Simulation summary

Calculations on the gas-phase reaction of NbCl5 with HN(CH3)2 to form Nb(N(CH3)2)Cl4 by proton transfer and HCl elimination with PW6B95-D3(BJ)//ωB97X-D3(BJ) (remark: the same calculation in ωB97M-V missed its lab check on activation energies) yield an activation enthalpy at 298 K (from separated reactants, singlet path) of 33.8 kJ/mol.

With PBE0-D3(BJ)//ωB97X-D3(BJ), we obtain for the gas-phase abstraction Ir(MeCp)(chd) + H → Ir(cyclo[C(CH2)CHCHCHCH])(chd) + H2 (chd: 1,3-cyclohexadiene) (remark: the same calculation in ωB97M-V missed its lab check on activation energies) an activation enthalpy at 298 K (from separated reactants, doublet path) of 15.6 kJ/mol.

Calculations on the gas-phase reaction AsMe3 + HF → AsMe2F + CH4 with CCSD(T)//PBE0-D3(BJ) (remark: not checked against measurements; the barrier from the reactants' complex may be much higher) yield an activation enthalpy at 298 K (one step, from separated reactants) of 214.6 kJ/mol.

With r²SCAN-D4//ωB97X-D3(BJ), we obtain for the metathesis reaction SiHCl3 + Al(C2H5)3 → SiCl3CH2CH3 + AlH(C2H5)2 in the gas phase (remark: not checked against measurements) an activation enthalpy at 298 K (from separated reactants, singlet path) of 60.6 kJ/mol.

Calculations on the gas-phase reaction MoO2Br2 + SiH(OSiH3)3 → MoH(O)2Br + SiBr(OSiH3)3 (second reactant: a molecular model of a hydride; surface modeled: silica) with ωB97M-V//ωB97X-D3(BJ) (remark: not checked against measurements) yield an activation enthalpy at 298 K (from separated reactants, singlet path) of 97.6 kJ/mol.

With r²SCAN+rVV10//PBE0-D3(BJ), we obtain for the gas-phase reaction CH3CH2NHCH3 → CH3NH2 + C2H4 (remark: the same calculation in ωB97M-V missed its lab check on main-group barriers) an activation enthalpy at 298 K (one step) of 264.5 kJ/mol.

With PBE0-D3(BJ), we obtain for the gas-phase reaction AsF3 + H2O → AsF2(OH) + HF (remark: not checked against measurements; the barrier from the reactants' complex may be much higher) an activation enthalpy at 298 K (one step, from separated reactants) of 66.1 kJ/mol and an activation entropy at 298 K and 1 bar (one step, from separated reactants) of -144 J/(mol K).

With PW6B95-D3(BJ)//ωB97X-D3(BJ), we obtain for the gas-phase reaction HfCp2Cl2 + cyclo[NHSiH2NHSiH2] → Hf(NHSiH2NHSiH2(cyclo[CHCHCHCHCH]))CpCl2 (second reactant: a molecular model of a silazane ring of two Si; surface modeled: silicon nitride) (remark: not checked against measurements; a structure keeps a stray imaginary mode) an activation enthalpy at 298 K (from separated reactants, singlet path) of 94.9 kJ/mol.

With PBE0-D3(BJ), we obtain for the gas-phase reaction Rh(MeCp)(chd) + H2 → RhH(chd) + MeCpH (chd: 1,3-cyclohexadiene) (remark: not checked against measurements; the saddle lies below the separated products; oxidative addition wasn't searched) an activation enthalpy at 298 K (one step, from separated reactants) of 158.0 kJ/mol and an activation entropy at 298 K and 1 bar (one step, from separated reactants) of -107 J/(mol K).

Calculations on the gas-phase reaction Si(CH3)3(N(CH3)2) + cyclo[OSiH2OSiH2OSiH2] → Si(CH3)3(OSiH2OSiH2OSiH2N(CH3)2) (second reactant: a molecular model of a siloxane ring of three Si; surface modeled: silica) with r²SCAN-D4//ωB97X-D3(BJ) (remark: not checked against measurements) yield an activation enthalpy at 298 K (from separated reactants, singlet path) of 92.9 kJ/mol.

With ωB97M-V//ωB97X-D3(BJ), we obtain for the gas-phase oxidative addition Rh(C2H4)Cp + CH4 → RhH(C2H4)(CH3)Cp (remark: this method missed its lab check on activation energies) an activation enthalpy at 298 K (from separated reactants, singlet path) of 0.5 kJ/mol.

Calculations on the gas-phase ligand exchange MoCp2Cl2 + AlH3 → MoHCp2Cl + AlH2Cl with PBE0-D3(BJ)//ωB97X-D3(BJ) (remark: not checked against measurements) yield an activation enthalpy at 298 K (from separated reactants, singlet path) of -4.1 kJ/mol.

With CCSD(T)//PBE0-D3(BJ), we obtain for the gas-phase reaction SnH3(vinyl) → SnH4 + C2H2 (remark: not checked against measurements) an activation enthalpy at 298 K (one step) of 357.0 kJ/mol.

With ωB97M-V, we obtain for the gas-phase reaction In(NEtMe)3 + H2S → In(NEtMe)2(SH) + HNEtMe (remark: not checked against measurements; the reactants first form a complex; the barrier from the reactants' complex may be much higher) an activation enthalpy at 298 K (one step, from separated reactants) of -30.9 kJ/mol, a Gibbs energy of activation at 298 K and 1 bar (one step, from separated reactants) of 19 kJ/mol, a Gibbs energy of activation at 500 K and 1 bar (one step, from separated reactants) of 54 kJ/mol, a Gibbs energy of activation at 700 K and 1 bar (one step, from separated reactants) of 88 kJ/mol and an activation entropy at 298 K and 1 bar (one step, from separated reactants) of -167 J/(mol K).

Calculations on the gas-phase reaction SnH3(OH) → SnH2 + H2O with ωB97M-V//PBE0-D3(BJ) (remark: not checked against measurements) yield an activation enthalpy at 298 K (one step) of 207.6 kJ/mol, a Gibbs energy of activation at 298 K and 1 bar (one step) of 208 kJ/mol, a Gibbs energy of activation at 500 K and 1 bar (one step) of 208 kJ/mol and a Gibbs energy of activation at 700 K and 1 bar (one step) of 208 kJ/mol.

With ωB97M(2)//PBE0-D3(BJ), we obtain for the gas-phase reaction Hf(NMe2)3(NiPr2) → Hf(NHiPr)(NMe2)3 + propene (remark: not checked against measurements) an activation enthalpy at 298 K (one step) of 283.7 kJ/mol.

With r²SCAN-D4//PBE0-D3(BJ), we obtain for the gas-phase reaction ZrEt4 + H2S → ZrEt3(SH) + C2H6 (remark: not checked against measurements; the barrier from the reactants' complex may be much higher) an activation enthalpy at 298 K (one step, from separated reactants) of -8.5 kJ/mol.

With ωB97M-V//ωB97X-D3(BJ), we obtain for the abstraction reaction Al(C2H5)3 + OH → Al(CH3CH)(C2H5)2 + H2O in the gas phase (remark: this method missed its lab check on activation energies; the saddle lies below the separated products) an activation enthalpy at 298 K (from separated reactants, doublet path) of -132.5 kJ/mol.

Calculations on the gas-phase reaction NbH5 + NH3 → NbH4(NH2) + H2 with PBE0-D3(BJ)//ωB97M-V (remark: not checked against measurements; the reactants first form a complex; the barrier from the reactants' complex may be much higher) yield an activation enthalpy at 298 K (one step, from separated reactants) of -61.4 kJ/mol.

Calculations on the gas-phase reaction HfCpCl3 + SiH3NHSiH3 → Hf(N(SiH3)2)CpCl2 + HCl (second reactant: a molecular model of an imide bridge; surface modeled: silicon nitride) with r²SCAN-D4//ωB97X-D3(BJ) (remark: not checked against measurements; the saddle lies below the separated products) yield an activation enthalpy at 298 K (from separated reactants, singlet path) of 64.1 kJ/mol.

With r²SCAN+rVV10//PBE0-D3(BJ), we obtain for the gas-phase reaction CH3NCHC(CH2)OH → CH2CCHNCH2 + H2O (remark: the same calculation in ωB97M-V missed its lab check on main-group barriers) an activation enthalpy at 298 K (one step) of 320.2 kJ/mol.

Calculations on the gas-phase reaction SbH2Cl → SbH + HCl with PBE0-D3(BJ)//ωB97M-V (remark: not checked against measurements; the products need a change of spin) yield an activation enthalpy at 298 K (one step) of 199.5 kJ/mol.

With ωB97M-V//ωB97X-D3(BJ), we obtain for the gas-phase conversion of RuCl2(CO)3 to Ru(SiH3)Cl(CO)3 via silylation by Si2H6 with release of SiH3Cl (remark: not checked against measurements) an activation enthalpy at 298 K (from separated reactants, singlet path) of -36.4 kJ/mol.

Calculations on the gas-phase reaction Si2Cl6 + NH3 → Si(SiCl3)Cl2(NH2) + HCl with r²SCAN-D4//PBE0-D3(BJ) (remark: not checked against measurements; the barrier from the reactants' complex may be much higher) yield an activation enthalpy at 298 K (one step, from separated reactants) of 31.5 kJ/mol.

With r²SCAN-D4//PBE0-D3(BJ), we obtain for the gas-phase reaction AsH2(NiPr2) → AsH3 + iPrN=CMe2 (remark: not checked against measurements) an activation enthalpy at 298 K (one step) of 213.7 kJ/mol.

With PBE0-D3(BJ), we obtain for the gas-phase reaction Ti(NEtMe)4 → Ti(NHMe)(NEtMe)3 + C2H4 (remark: not checked against measurements) an activation enthalpy at 298 K (one step) of 263.2 kJ/mol and an activation entropy at 298 K and 1 bar (one step) of -14 J/(mol K).

With PW6B95-D3(BJ)//ωB97X-D3(BJ), we obtain for the O-atom transfer PtCl2(CO)(g) + N2O(g) → PtOCl2(CO)(g) + N2(g) (remark: the same calculation in ωB97M-V missed its lab check on activation energies; strong spin-orbit coupling is left out) an activation enthalpy at 298 K (from separated reactants, singlet path) of 114.6 kJ/mol.

With ωB97M-V//PBE0-D3(BJ), we obtain for the gas-phase reaction ZnH(NEtMe) → ZnH(NHMe) + C2H4 (remark: not checked against measurements) an activation enthalpy at 298 K (one step) of 270.2 kJ/mol, a Gibbs energy of activation at 298 K and 1 bar (one step) of 270 kJ/mol, a Gibbs energy of activation at 500 K and 1 bar (one step) of 270 kJ/mol and a Gibbs energy of activation at 700 K and 1 bar (one step) of 269 kJ/mol.

With PBE0-D3(BJ)//ωB97X-D3(BJ), we obtain for the gas-phase reaction HfCp2Cl2 + Si(OH)2(OSiH3)2 → Hf(OSi(OH)(OSiH3)2)CpCl2 + CpH (second reactant: a molecular model of a geminal silanol; surface modeled: silica) (remark: not checked against measurements) an activation enthalpy at 298 K (from separated reactants, singlet path) of 30.8 kJ/mol.

With PBE0-D3(BJ)//ωB97X-D3(BJ), we obtain for the gas-phase oxidative addition of H2O to IrH(CO)3 to form IrH2(OH)(CO)3 (remark: the same calculation in ωB97M-V missed its lab check on activation energies) an activation enthalpy at 298 K (from separated reactants, singlet path) of 134.4 kJ/mol.

With ωB97M(2)//PBE0-D3(BJ), we obtain for the gas-phase reaction Co(dmap)2 + H2O → Co(OH)(dmap) + Hdmap (dmap: 1-dimethylamino-2-propoxo) (remark: not checked against measurements; the saddle lies below the separated products; the products need a change of spin; the barrier from the reactants' complex may be much higher) an activation enthalpy at 298 K (one step, from separated reactants) of 32.5 kJ/mol.

With ωB97M-V//PBE0-D3(BJ), we obtain for the gas-phase reaction Pd(dmap)2 + H2O → Pd(OH)(dmap) + Hdmap (dmap: 1-dimethylamino-2-propoxo) (remark: not checked against measurements; the saddle lies below the separated products; the barrier from the reactants' complex may be much higher) an activation enthalpy at 298 K (one step, from separated reactants) of 53.1 kJ/mol, a Gibbs energy of activation at 298 K and 1 bar (one step, from separated reactants) of 98 kJ/mol, a Gibbs energy of activation at 500 K and 1 bar (one step, from separated reactants) of 129 kJ/mol and a Gibbs energy of activation at 700 K and 1 bar (one step, from separated reactants) of 160 kJ/mol.